Calculated properties

## diamond cubic Si (Fd-3m), As on Si's site next to interstitial C, charge +1, atom: As with 4 Si at 2.39 to 2.42 Å, part of the defect
HSE06 ΔSCF on r2SCAN geometries results
remark: such values missed their lab check; one k-point can split like atoms by about 0.3 eV
core-level As 3d binding-energy shift (relative to As on Si's site at charge +1): -0.27 eV

## CuAu-I ordered InGaAs2 (P-4m2), vacancy of Ga, In and Ga in alternate (001) planes (the real alloy is mostly random), charge -3, atom: As with 1 Ga at 2.43 Å and 2 In at 2.60 Å, 2.2 Å from the defect
PBEsol ΔSCF on r2SCAN geometries results
remark: such values missed their lab check; one k-point can split like atoms by about 0.3 eV
core-level As 3d binding-energy shift (relative to the perfect crystal): -1.06 eV

## GaAs, vacant Ga site paired with Si at the As position (Va$_{\mathrm{Ga}}$–Si$_{\mathrm{As}}$), charge -2, atom: As with 3 Ga at 2.42 to 2.45 Å, 2.2 Å from the defect
HSE06 ΔSCF on r2SCAN geometries results
remark: such values missed their lab check; one k-point can split like atoms by about 0.3 eV
core-level As 3d binding-energy shift (relative to the perfect crystal): -1.10 eV

## low quartz (SiO$_{2}$), interstitial H paired with As at the Si position (H$_{\mathrm{i}}$–As$_{\mathrm{Si}}$), charge 0, atom: As with 3 O at 1.77 to 1.79 Å, part of the defect
PBEsol ΔSCF on r2SCAN geometries results
remark: such values missed their lab check
core-level As 3d binding-energy shift (relative to As on Si's site at charge +1): -2.90 eV